Relaxed structures from a DFT study of CH3N(CH2)CH2CH2N adsorbed on Co/Si-terminated CoSi2(110)

They can include metastable forms and reference structures, such as a clean host or a free molecule. Learned potentials proposed many of the starting structures, and made any amorphous part.

A slab (C4Co30H9N2Si60), relaxed in rev-vdW-DF2 with the first 54 atoms held:
105
Lattice="11.3475 0 0 -3.7825 10.6985 0 0 0 25" pbc="T T F"
Co 0 0 6
Si 6.935 0.446 6
Si 9.456 1.337 6
Co 5.043 1.783 6
Si 0.63 2.229 6
Si 3.152 3.12 6
Co -1.261 3.566 6
Si 5.674 4.012 6
Si 8.195 4.904 6
Co 3.783 5.349 6
Si -0.63 5.795 6
Si 1.891 6.687 6
Co -2.522 7.132 6
Si 4.413 7.578 6
Si 6.935 8.47 6
Co 2.522 8.915 6
Si -1.891 9.361 6
Si 0.63 10.253 6
Si 1.261 0.446 7.891
Co 8.195 0.892 7.891
Si 3.783 1.337 7.891
Si 6.304 2.229 7.891
Co 1.891 2.675 7.891
Si 8.826 3.12 7.891
Si 0 4.012 7.891
Co 6.935 4.458 7.891
Si 2.522 4.904 7.891
Si 5.043 5.795 7.891
Co 0.63 6.241 7.891
Si 7.565 6.687 7.891
Si -1.261 7.578 7.891
Co 5.674 8.024 7.891
Si 1.261 8.47 7.891
Si 3.782 9.361 7.891
Co -0.63 9.807 7.891
Si 6.304 10.253 7.891
Co 0 0 9.783
Si 6.935 0.446 9.783
Si 9.456 1.337 9.783
Co 5.043 1.783 9.783
Si 0.63 2.229 9.783
Si 3.152 3.12 9.783
Co -1.261 3.566 9.783
Si 5.674 4.012 9.783
Si 8.195 4.904 9.783
Co 3.783 5.349 9.783
Si -0.63 5.795 9.783
Si 1.891 6.687 9.783
Co -2.522 7.132 9.783
Si 4.413 7.578 9.783
Si 6.935 8.47 9.783
Co 2.522 8.915 9.783
Si -1.891 9.361 9.783
Si 0.63 10.253 9.783
Co 8.181 0.9 11.611
Co 1.896 2.682 11.647
Co 6.922 4.459 11.619
Co 0.627 6.239 11.633
Co 5.703 8.014 11.623
Si 1.252 0.468 11.686
Si 3.781 1.346 11.684
Si 6.292 2.236 11.686
Si 8.81 3.128 11.667
Si -0.003 4.001 11.693
Si 2.523 4.917 11.713
Si 5.041 5.806 11.685
Si 7.603 6.667 11.735
Si 1.28 8.454 11.697
Si 3.816 9.354 11.653
Si 6.287 10.254 11.659
Si -1.302 7.558 11.781
Co -0.655 9.784 11.758
Si 0.801 10.306 13.406
Co 11.29 0.009 13.499
Si 9.417 1.338 13.534
Si 0.577 2.227 13.527
Si 3.168 3.148 13.513
Co 10.012 3.552 13.53
Co 3.828 5.381 13.547
Si -0.618 5.752 13.479
Si 1.886 6.725 13.547
Si 6.927 8.464 13.512
Co 2.633 8.949 13.519
Si 6.991 0.49 13.561
Co 5.057 1.816 13.559
Si 5.7 4.044 13.552
Si 8.098 4.82 13.582
Si 4.494 7.591 13.602
Si -1.988 9.363 13.606
Co 8.787 6.994 13.713
N 0.562 6.32 14.641
H -0.272 8.721 15.321
C -1.36 8.854 15.386
N -1.994 7.531 15.686
C 0.368 6.532 16.061
H 7.474 8.456 16.054
H -1.566 9.596 16.179
H -1.566 5.602 16.383
H 0.898 7.45 16.375
C -1.104 6.6 16.463
C 8.137 7.716 16.518
H 7.601 6.761 16.599
H 0.809 5.706 16.652
H -1.132 6.898 17.527
H 8.422 8.072 17.526

A slab (C4Co30H9N2Si60), relaxed in rev-vdW-DF2 with the first 54 atoms held:
105
Lattice="11.3475 0 0 -3.7825 10.6985 0 0 0 25" pbc="T T F"
Co 0 0 6
Si 6.935 0.446 6
Si 9.456 1.337 6
Co 5.043 1.783 6
Si 0.63 2.229 6
Si 3.152 3.12 6
Co -1.261 3.566 6
Si 5.674 4.012 6
Si 8.195 4.904 6
Co 3.783 5.349 6
Si -0.63 5.795 6
Si 1.891 6.687 6
Co -2.522 7.132 6
Si 4.413 7.578 6
Si 6.935 8.47 6
Co 2.522 8.915 6
Si -1.891 9.361 6
Si 0.63 10.253 6
Si 1.261 0.446 7.891
Co 8.195 0.892 7.891
Si 3.783 1.337 7.891
Si 6.304 2.229 7.891
Co 1.891 2.675 7.891
Si 8.826 3.12 7.891
Si 0 4.012 7.891
Co 6.935 4.458 7.891
Si 2.522 4.904 7.891
Si 5.043 5.795 7.891
Co 0.63 6.241 7.891
Si 7.565 6.687 7.891
Si -1.261 7.578 7.891
Co 5.674 8.024 7.891
Si 1.261 8.47 7.891
Si 3.782 9.361 7.891
Co -0.63 9.807 7.891
Si 6.304 10.253 7.891
Co 0 0 9.783
Si 6.935 0.446 9.783
Si 9.456 1.337 9.783
Co 5.043 1.783 9.783
Si 0.63 2.229 9.783
Si 3.152 3.12 9.783
Co -1.261 3.566 9.783
Si 5.674 4.012 9.783
Si 8.195 4.904 9.783
Co 3.783 5.349 9.783
Si -0.63 5.795 9.783
Si 1.891 6.687 9.783
Co -2.522 7.132 9.783
Si 4.413 7.578 9.783
Si 6.935 8.47 9.783
Co 2.522 8.915 9.783
Si -1.891 9.361 9.783
Si 0.63 10.253 9.783
Co 8.21 0.871 11.64
Si 6.34 2.212 11.641
Co 1.906 2.677 11.641
Co 0.609 6.236 11.604
Co 5.686 8.036 11.606
Co -0.627 9.787 11.629
Si 1.269 0.454 11.702
Si 3.774 1.304 11.663
Si 8.822 3.108 11.674
Si -0.005 4.006 11.71
Si 2.526 4.948 11.727
Si 7.569 6.713 11.693
Si -1.273 7.569 11.701
Si 1.273 8.456 11.698
Si 3.774 9.345 11.691
Si 6.334 10.26 11.7
Co 6.884 4.468 11.755
Si 4.987 5.811 11.774
Si 3.225 3.166 13.427
Si 8.302 4.952 13.445
Si 6.933 0.395 13.543
Si 9.444 1.332 13.544
Co 5.097 1.762 13.455
Si 4.528 7.683 13.532
Si -1.866 9.403 13.541
Si 0.676 10.226 13.52
Co 0 0.019 13.562
Si 0.704 2.304 13.61
Co 10.057 3.544 13.553
Si 5.64 3.986 13.648
Si -0.606 5.802 13.579
Si 1.726 6.665 13.56
Co -2.513 7.161 13.567
Si 6.922 8.473 13.563
Co 2.544 8.835 13.577
Co 3.69 5.503 13.698
N 2.006 2.89 14.658
C 5.598 4.777 15.444
H 6.1 5.756 15.419
N 4.136 5.001 15.713
H 4.155 2.902 16.011
C 2.092 3.465 15.994
H 1.478 4.386 16.061
H 6.063 4.161 16.239
H 4.352 7.049 16.224
C 3.55 3.763 16.339
C 3.92 6.133 16.646
H 1.699 2.754 16.743
H 2.841 6.287 16.784
H 3.675 3.851 17.432
H 4.392 5.917 17.622

A slab (C4Co30H9N2Si60), relaxed in rev-vdW-DF2 with the first 54 atoms held:
105
Lattice="11.3475 0 0 -3.7825 10.6985 0 0 0 25" pbc="T T F"
Co 0 0 6
Si 6.935 0.446 6
Si 9.456 1.337 6
Co 5.043 1.783 6
Si 0.63 2.229 6
Si 3.152 3.12 6
Co -1.261 3.566 6
Si 5.674 4.012 6
Si 8.195 4.904 6
Co 3.783 5.349 6
Si -0.63 5.795 6
Si 1.891 6.687 6
Co -2.522 7.132 6
Si 4.413 7.578 6
Si 6.935 8.47 6
Co 2.522 8.915 6
Si -1.891 9.361 6
Si 0.63 10.253 6
Si 1.261 0.446 7.891
Co 8.195 0.892 7.891
Si 3.783 1.337 7.891
Si 6.304 2.229 7.891
Co 1.891 2.675 7.891
Si 8.826 3.12 7.891
Si 0 4.012 7.891
Co 6.935 4.458 7.891
Si 2.522 4.904 7.891
Si 5.043 5.795 7.891
Co 0.63 6.241 7.891
Si 7.565 6.687 7.891
Si -1.261 7.578 7.891
Co 5.674 8.024 7.891
Si 1.261 8.47 7.891
Si 3.782 9.361 7.891
Co -0.63 9.807 7.891
Si 6.304 10.253 7.891
Co 0 0 9.783
Si 6.935 0.446 9.783
Si 9.456 1.337 9.783
Co 5.043 1.783 9.783
Si 0.63 2.229 9.783
Si 3.152 3.12 9.783
Co -1.261 3.566 9.783
Si 5.674 4.012 9.783
Si 8.195 4.904 9.783
Co 3.783 5.349 9.783
Si -0.63 5.795 9.783
Si 1.891 6.687 9.783
Co -2.522 7.132 9.783
Si 4.413 7.578 9.783
Si 6.935 8.47 9.783
Co 2.522 8.915 9.783
Si -1.891 9.361 9.783
Si 0.63 10.253 9.783
Co 8.236 0.885 11.608
Si 8.786 3.113 11.624
Co 6.905 4.436 11.642
Si 5.099 5.821 11.57
Co 0.673 6.305 11.636
Co -0.669 9.784 11.6
Si 1.269 0.457 11.682
Si 3.778 1.3 11.73
Si 6.33 2.193 11.669
Si 0.009 4.076 11.675
Si 2.549 4.924 11.711
Si 7.573 6.656 11.688
Si -1.266 7.557 11.706
Co 5.683 8.023 11.667
Si 1.26 8.525 11.718
Si 3.802 9.374 11.683
Si 6.319 10.252 11.685
Co 1.897 2.702 11.819
Co 4.01 5.42 13.419
Co 0.008 0.015 13.505
Co 5.221 1.509 13.525
Co 9.885 3.755 13.456
Si 2.066 6.74 13.469
Si 6.997 8.425 13.546
Si 9.483 1.439 13.576
Si 0.439 2.373 13.553
Si 3.356 3.127 13.553
Si 5.718 3.802 13.644
Si -0.451 5.813 13.555
Co 8.835 6.944 13.569
Co 2.515 9.152 13.558
Si -1.918 9.276 13.556
Si 0.422 10.135 13.602
Si 7.266 0.533 13.683
Si 7.887 4.849 13.724
Si 4.378 7.726 13.65
N 0.955 5.97 14.606
C 2.673 2.754 15.345
N 1.18 2.77 15.468
H 3.014 1.731 15.562
H 1.027 0.674 15.801
H -0.458 4.012 15.925
C 1.22 5.387 15.908
H 3.13 3.418 16.095
H 2.311 5.379 16.082
C 0.622 4.001 16.159
C 0.734 1.611 16.3
H -0.36 1.635 16.402
H 0.789 6.017 16.712
H 0.729 3.81 17.241
H 1.209 1.673 17.293

A slab (C4Co30H9N2Si60), relaxed in rev-vdW-DF2 with the first 54 atoms held:
105
Lattice="11.3475 0 0 -3.7825 10.6985 0 0 0 25" pbc="T T F"
Co 0 0 6
Si 6.935 0.446 6
Si 9.456 1.337 6
Co 5.043 1.783 6
Si 0.63 2.229 6
Si 3.152 3.12 6
Co -1.261 3.566 6
Si 5.674 4.012 6
Si 8.195 4.904 6
Co 3.783 5.349 6
Si -0.63 5.795 6
Si 1.891 6.687 6
Co -2.522 7.132 6
Si 4.413 7.578 6
Si 6.935 8.47 6
Co 2.522 8.915 6
Si -1.891 9.361 6
Si 0.63 10.253 6
Si 1.261 0.446 7.891
Co 8.195 0.892 7.891
Si 3.783 1.337 7.891
Si 6.304 2.229 7.891
Co 1.891 2.675 7.891
Si 8.826 3.12 7.891
Si 0 4.012 7.891
Co 6.935 4.458 7.891
Si 2.522 4.904 7.891
Si 5.043 5.795 7.891
Co 0.63 6.241 7.891
Si 7.565 6.687 7.891
Si -1.261 7.578 7.891
Co 5.674 8.024 7.891
Si 1.261 8.47 7.891
Si 3.782 9.361 7.891
Co -0.63 9.807 7.891
Si 6.304 10.253 7.891
Co 0 0 9.783
Si 6.935 0.446 9.783
Si 9.456 1.337 9.783
Co 5.043 1.783 9.783
Si 0.63 2.229 9.783
Si 3.152 3.12 9.783
Co -1.261 3.566 9.783
Si 5.674 4.012 9.783
Si 8.195 4.904 9.783
Co 3.783 5.349 9.783
Si -0.63 5.795 9.783
Si 1.891 6.687 9.783
Co -2.522 7.132 9.783
Si 4.413 7.578 9.783
Si 6.935 8.47 9.783
Co 2.522 8.915 9.783
Si -1.891 9.361 9.783
Si 0.63 10.253 9.783
Co 1.861 2.684 11.622
Co 6.938 4.46 11.633
Co 0.643 6.24 11.619
Co 5.668 8.016 11.647
Co -0.616 9.799 11.611
Si 1.277 0.445 11.659
Si 3.749 1.345 11.654
Si 6.285 2.244 11.697
Si -0.038 4.032 11.735
Si 2.524 4.892 11.685
Si 5.042 5.781 11.713
Si 7.567 6.698 11.693
Si -1.244 7.571 11.666
Si 1.274 8.463 11.686
Si 3.784 9.353 11.684
Si 6.313 10.231 11.686
Co 8.22 0.914 11.756
Si 8.867 3.141 11.782
Si 6.765 0.394 13.407
Co 4.932 1.75 13.521
Si 0.639 2.235 13.513
Si 5.681 3.974 13.549
Si 8.183 4.948 13.479
Co 3.738 5.316 13.547
Co -2.446 7.147 13.529
Si 4.396 7.55 13.513
Si 6.988 8.473 13.527
Si -1.853 9.361 13.534
Co -3.726 10.69 13.5
Si 9.553 1.336 13.604
Si 3.07 3.107 13.602
Si -0.531 5.88 13.582
Si 1.867 6.655 13.552
Co 2.509 8.884 13.559
Si 0.574 10.209 13.561
Co -1.221 3.705 13.714
N 7.005 4.379 14.643
H 7.837 1.983 15.314
C 8.924 1.847 15.383
N 9.56 3.167 15.688
H 0.094 2.243 16.053
C 7.2 4.168 16.063
H 9.125 1.103 16.175
H 6.668 3.251 16.378
H 9.135 5.097 16.383
C -0.573 2.977 16.52
C 8.671 4.1 16.465
H -0.038 3.932 16.611
H 6.76 4.996 16.653
H -0.861 2.612 17.524
H 8.7 3.801 17.529

A slab (C4Co30H9N2Si60), relaxed in rev-vdW-DF2 with the first 54 atoms held:
105
Lattice="11.3475 0 0 -3.7825 10.6985 0 0 0 25" pbc="T T F"
Co 0 0 6
Si 6.935 0.446 6
Si 9.456 1.337 6
Co 5.043 1.783 6
Si 0.63 2.229 6
Si 3.152 3.12 6
Co -1.261 3.566 6
Si 5.674 4.012 6
Si 8.195 4.904 6
Co 3.783 5.349 6
Si -0.63 5.795 6
Si 1.891 6.687 6
Co -2.522 7.132 6
Si 4.413 7.578 6
Si 6.935 8.47 6
Co 2.522 8.915 6
Si -1.891 9.361 6
Si 0.63 10.253 6
Si 1.261 0.446 7.891
Co 8.195 0.892 7.891
Si 3.783 1.337 7.891
Si 6.304 2.229 7.891
Co 1.891 2.675 7.891
Si 8.826 3.12 7.891
Si 0 4.012 7.891
Co 6.935 4.458 7.891
Si 2.522 4.904 7.891
Si 5.043 5.795 7.891
Co 0.63 6.241 7.891
Si 7.565 6.687 7.891
Si -1.261 7.578 7.891
Co 5.674 8.024 7.891
Si 1.261 8.47 7.891
Si 3.782 9.361 7.891
Co -0.63 9.807 7.891
Si 6.304 10.253 7.891
Co 0 0 9.783
Si 6.935 0.446 9.783
Si 9.456 1.337 9.783
Co 5.043 1.783 9.783
Si 0.63 2.229 9.783
Si 3.152 3.12 9.783
Co -1.261 3.566 9.783
Si 5.674 4.012 9.783
Si 8.195 4.904 9.783
Co 3.783 5.349 9.783
Si -0.63 5.795 9.783
Si 1.891 6.687 9.783
Co -2.522 7.132 9.783
Si 4.413 7.578 9.783
Si 6.935 8.47 9.783
Co 2.522 8.915 9.783
Si -1.891 9.361 9.783
Si 0.63 10.253 9.783
Co 8.182 0.86 11.63
Co 1.88 2.657 11.642
Co 5.644 8.052 11.614
Co -0.596 9.789 11.627
Si 1.267 0.416 11.704
Si 3.788 1.336 11.684
Si 6.303 2.235 11.667
Si 8.828 3.096 11.679
Si -0.005 4.02 11.703
Co 6.96 4.467 11.652
Si 2.516 4.888 11.68
Si 5.055 5.806 11.656
Co 0.635 6.247 11.651
Si 7.545 6.711 11.673
Si -1.279 7.583 11.71
Si 6.322 10.262 11.706
Si 1.309 8.474 11.79
Si 3.725 9.345 11.789
Si 6.954 0.479 13.546
Co 5.054 1.781 13.531
Si 0.605 2.225 13.512
Si 3.181 3.145 13.505
Co 10.041 3.535 13.533
Si 5.661 4 13.507
Co 3.82 5.369 13.501
Si -0.658 5.835 13.54
Si 1.895 6.677 13.53
Co 8.739 7.172 13.539
Si 4.496 7.558 13.538
Si 0.584 10.274 13.546
Si 9.412 1.303 13.577
Si 8.21 4.933 13.571
Si 6.848 8.472 13.569
Si -1.844 9.383 13.561
Co 7.568 10.681 13.581
Co 2.609 8.932 13.896
N 0.578 6.385 14.67
C 2.868 9.666 15.735
N 2.402 8.331 15.898
H 0.381 8.881 15.888
C 0.484 6.725 16.078
H 3.891 9.822 16.092
H 2.162 10.437 16.061
H 3.175 6.372 16.222
H 4.376 7.679 16.272
H -0.574 6.705 16.393
C 1.015 8.129 16.379
C 3.35 7.407 16.548
H 1.012 5.976 16.698
H 0.997 8.297 17.472
H 3.226 7.48 17.642
